According to r2SCAN meta-GGA, Ca_i in rhombohedral perovskite LaAlO3 (in the lowest form on its migration path) (remark: rough, as the host's stress is far from linear; a rival form or path lies close; not checked against measurements) has a relaxation volume (charge +2, Fermi level at the valence band top) of 25.2 Å³ and a relaxation volume (charge +2, Fermi level at the conduction band bottom) of 23.3 Å³.
According to HSE06 hybrid DFT, a Si_Y-Al_Y pair in cubic Y2O3 in No. 206 (in its lowest form at each charge) (remark: not checked against measurements) has a relaxation volume (charge +1, Fermi level at the valence band top) of -25.2 Å³, a relaxation volume (charge +1, Fermi level at the conduction band bottom) of -20.6 Å³, a slope of the formation energy with tensile biaxial strain in the (001) plane (charge +1, Fermi level at the valence band top, minimum over orientations) of 183 meV/%, a slope of the formation energy with tensile biaxial strain in the (001) plane (charge +1, Fermi level at the valence band top, maximum over orientations) of 347 meV/%, a slope of the formation energy with tensile strain under uniaxial stress along [110] (charge +1, Fermi level at the valence band top, minimum over orientations) of 23 meV/% and a slope of the formation energy with tensile strain under uniaxial stress along [110] (charge +1, Fermi level at the valence band top, maximum over orientations) of 187 meV/%.
According to DD-r²SCAN, F on C's site next to Mg on Si's site in 4H-SiC in P63mc (in its lowest form at each charge) (remark: not checked against measurements) has a relaxation volume (charge +1, Fermi level at the valence band top) of 8.9 Å³, a relaxation volume (charge +1, Fermi level at the conduction band bottom) of 9.4 Å³, a slope of the formation energy with tensile biaxial strain in the (001) plane (charge +1, Fermi level at the valence band top) of -263 meV/%, a slope of the formation energy with tensile strain under uniaxial stress along [100] (charge +1, Fermi level at the valence band top, minimum over orientations) of -137 meV/% and a slope of the formation energy with tensile strain under uniaxial stress along [100] (charge +1, Fermi level at the valence band top, maximum over orientations) of -86 meV/%.
According to DD-r²SCAN, a Si_Ga-Ca_Ga pair in alpha-GaN (in its lowest form at each charge) (remark: not checked against measurements) has a relaxation volume (charge 0) of 5.4 Å³, a slope of the formation energy with tensile biaxial strain in the (001) plane (charge 0) of -165 meV/%, a slope of the formation energy with tensile strain under uniaxial stress along [100] (charge 0, minimum over orientations) of -83 meV/% and a slope of the formation energy with tensile strain under uniaxial stress along [100] (charge 0, maximum over orientations) of -41 meV/%.
At the r2SCAN meta-GGA level, a Vac_Ge-N_Ge pair in diamond-cubic Ge (in its lowest form at each charge) shows a relaxation volume (charge 0) of -33.3 Å³, a slope of the formation energy with tensile biaxial strain in the (001) plane (charge 0, minimum over orientations) of 169 meV/%, a slope of the formation energy with tensile biaxial strain in the (001) plane (charge 0, maximum over orientations) of 244 meV/%, a slope of the formation energy with tensile strain under uniaxial stress along [110] (charge 0, minimum over orientations) of 9 meV/% and a slope of the formation energy with tensile strain under uniaxial stress along [110] (charge 0, maximum over orientations) of 231 meV/%.
According to r2SCAN meta-GGA, Al on Zn's site next to Na on Zn's site in wurtzite ZnO in P63mc (in its lowest form at each charge) (remark: not checked against measurements) has a relaxation volume (charge 0) of 1.2 Å³, a slope of the formation energy with tensile biaxial strain in the (001) plane (charge 0) of -34 meV/%, a slope of the formation energy with tensile strain under uniaxial stress along [100] (charge 0, minimum over orientations) of -19 meV/% and a slope of the formation energy with tensile strain under uniaxial stress along [100] (charge 0, maximum over orientations) of -2 meV/%.
According to r2SCAN meta-GGA, a H_i-Zn_Ga pair in beta-Ga2O3 (in its lowest form at each charge) (remark: not checked against measurements) has a relaxation volume (charge +1, Fermi level at the valence band top) of 5.6 Å³ and a relaxation volume (charge +1, Fermi level at the conduction band bottom) of 12.8 Å³.
At the r2SCAN meta-GGA level, a Nb_Hf-F_O pair in monoclinic HfO2 in No. 14 (in its lowest form at each charge) (remark: not checked against measurements) shows a relaxation volume (charge 0) of 2.6 Å³.
According to HSE06 hybrid DFT, Al on Ge's site next to interstitial H in alpha-quartz GeO2 in P3121 (in its lowest form at each charge) (remark: not checked against measurements) has a relaxation volume (charge 0) of 6.0 Å³, a slope of the formation energy with tensile biaxial strain in the (001) plane (charge 0) of -23 meV/%, a slope of the formation energy with tensile strain under uniaxial stress along [100] (charge 0, minimum over orientations) of -24 meV/% and a slope of the formation energy with tensile strain under uniaxial stress along [100] (charge 0, maximum over orientations) of 10 meV/%.
According to HSE06 hybrid DFT, Al on C's site next to Al on C's site in C in Fd-3m (in its lowest form at each charge) has a relaxation volume (charge +1, Fermi level at the valence band top) of 15.9 Å³, a relaxation volume (charge +1, Fermi level at the conduction band bottom) of 16.8 Å³, a slope of the formation energy with tensile biaxial strain in the (001) plane (charge +1, Fermi level at the valence band top, minimum over orientations) of -868 meV/%, a slope of the formation energy with tensile biaxial strain in the (001) plane (charge +1, Fermi level at the valence band top, maximum over orientations) of -800 meV/%, a slope of the formation energy with tensile strain under uniaxial stress along [110] (charge +1, Fermi level at the valence band top, minimum over orientations) of -579 meV/% and a slope of the formation energy with tensile strain under uniaxial stress along [110] (charge +1, Fermi level at the valence band top, maximum over orientations) of -280 meV/%.
At the r2SCAN meta-GGA level, N_i in Re in No. 194 (most stable site, N next to 6 Re) (remark: rough, from a coarse k-mesh) shows a relaxation volume of 6.3 Å³.
According to DD-r²SCAN, a Vac_Cd-F_Te pair in cubic CdTe (in its lowest form at each charge) (remark: not checked against measurements) has a relaxation volume (charge +1, Fermi level at the valence band top) of -5.5 Å³, a relaxation volume (charge +1, Fermi level at the conduction band bottom) of 7.8 Å³, a slope of the formation energy with tensile biaxial strain in the (001) plane (charge +1, Fermi level at the valence band top, minimum over orientations) of -29 meV/%, a slope of the formation energy with tensile biaxial strain in the (001) plane (charge +1, Fermi level at the valence band top, maximum over orientations) of 87 meV/%, a slope of the formation energy with tensile strain under uniaxial stress along [110] (charge +1, Fermi level at the valence band top, minimum over orientations) of -19 meV/% and a slope of the formation energy with tensile strain under uniaxial stress along [110] (charge +1, Fermi level at the valence band top, maximum over orientations) of 83 meV/%.
At the HSE06 hybrid DFT level, an Y_Zr-Mg_Hf pair in HfZrO4 in No. 7 (an ordered alloy, in its lowest form at each charge) (remark: the pair may not be bound; not checked against measurements) shows a relaxation volume (charge -3, Fermi level at the valence band top) of 9.8 Å³, a relaxation volume (charge -3, Fermi level at the conduction band bottom) of 4.6 Å³, a slope of the formation energy with tensile biaxial strain in the (001) plane (charge -3, Fermi level at the valence band top) of -151 meV/% and a slope of the formation energy with tensile strain under uniaxial stress along [100] (charge -3, Fermi level at the valence band top) of 20 meV/%.
At the HSEsol level, a Zr_In-Mg_In pair in bixbyite In2O3 in No. 206 (in its lowest form at each charge) (remark: not checked against measurements) shows a relaxation volume (charge 0) of -5.0 Å³, a slope of the formation energy with tensile biaxial strain in the (001) plane (charge 0, minimum over orientations) of 49 meV/%, a slope of the formation energy with tensile biaxial strain in the (001) plane (charge 0, maximum over orientations) of 61 meV/%, a slope of the formation energy with tensile strain under uniaxial stress along [110] (charge 0, minimum over orientations) of 12 meV/% and a slope of the formation energy with tensile strain under uniaxial stress along [110] (charge 0, maximum over orientations) of 24 meV/%.
At the r2SCAN meta-GGA level, B on Al's site next to Ca on Al's site in wurtzite AlN in P63mc (in its lowest form at each charge) (remark: not checked against measurements) shows a relaxation volume (charge 0) of 8.2 Å³, a slope of the formation energy with tensile biaxial strain in the (001) plane (charge 0) of -232 meV/%, a slope of the formation energy with tensile strain under uniaxial stress along [100] (charge 0, minimum over orientations) of -124 meV/% and a slope of the formation energy with tensile strain under uniaxial stress along [100] (charge 0, maximum over orientations) of 1 meV/%.
At the HSE06 hybrid DFT level, Pd_i in bromellite (BeO) (in the lowest form on its migration path) (remark: not checked against measurements) shows a relaxation volume (charge 0) of 22.6 Å³.
At the DD-r²SCAN level, a Vac_Mg-Ti_Mg pair in B1 MgO (in its lowest form at each charge) (remark: not checked against measurements) shows a relaxation volume (charge 0) of 1.0 Å³, a slope of the formation energy with tensile biaxial strain in the (001) plane (charge 0, minimum over orientations) of -26 meV/%, a slope of the formation energy with tensile biaxial strain in the (001) plane (charge 0, maximum over orientations) of 7 meV/%, a slope of the formation energy with tensile strain under uniaxial stress along [110] (charge 0, minimum over orientations) of -12 meV/% and a slope of the formation energy with tensile strain under uniaxial stress along [110] (charge 0, maximum over orientations) of 12 meV/%.
According to r2SCAN meta-GGA, Mo_Si–Si_i defect pair in MoSi2 in No. 139 (lowest such form found) has a relaxation volume (300-site supercell) of 27.3 Å³.
At the r2SCAN meta-GGA level, S_Al in Al in No. 225 (remark: the same calculation in PBEsol missed its lab check) shows a relaxation volume of 6.8 Å³, a slope of the formation energy with tensile biaxial strain in the (111) plane (minimum over orientations) of -72 meV/%, a slope of the formation energy with tensile biaxial strain in the (111) plane (maximum over orientations) of -38 meV/% and a slope of the formation energy with tensile strain under uniaxial stress along [100] of -13 meV/%.
At the r2SCAN meta-GGA level, La on Ca's site next to La on Ca's site in CaF2 in Fm-3m (in its lowest form at each charge) (remark: the spin is unsure; not checked against measurements) shows a relaxation volume (charge 0) of 24.3 Å³.
According to r2SCAN meta-GGA, He bound to the N vacancy in ZrN in No. 225 (He next to 3 Zr and 3 N) (remark: rough, from a coarse k-mesh) has a relaxation volume of 4.1 Å³.